First-principles data

Formula & Case & Theory & Remark & ⁶⁷Zn NQCC (C_Q) [MHz] & Asymmetry ηQ of the quadrupole coupling tensor \\
\hline
amorphous InGaZnO4 & Zn atom (bonded to 4 O; to 3 O without the defect; 2.28 Å from the defect) at interstitial H (charge -1; as a hydroxyl; nearest metals Zn at 2.3 Å, Zn at 2.5 Å, Ga at 2.6 Å, Zn at 2.6 Å and Ga at 2.7 Å) & r²SCAN & such values missed their lab check; a learned potential made the glass; metals trap two of the electrons, and in HSE06 such forms are almost never as stable as charge +1 & 9.4 & 0.87 \\